Computed values

HSE06 gives Au6PNbS8 (P-4m2, no. 115) an energy of formation of -0.16 eV/atom.

MACE-MPA-0 (machine-learned potential) predicts that LaCuOTe (P4/nmm, no. 129) has an energy of formation of -1.97 eV/atom.

PET-OMat-S (machine-learned potential) gives Co2Pt3Ni3 (Cm) an energy of formation of -0.02 eV/atom.

MS-PBEl gives SnHfCa2PN3 (Pm, no. 6) (remark: doubtful: it includes the strain energy of another functional's geometry) an energy of formation of -0.71 eV/atom.

r2SCAN gives RuNa3F7 (Cm, no. 8) (remark: doubtful: it includes the strain energy of another functional's geometry) an energy of formation of -2.56 eV/atom.

HSE06 gives Bi2CoLa4 (Cmmm, no. 65) an energy of formation of -0.65 eV/atom.

HSE06 predicts that Rb2CdGeTe4 (I-42m) has an energy of formation of -0.70 eV/atom.

WC predicts that Ca3SO6 (R-3, no. 148) has an energy of formation of -2.51 eV/atom.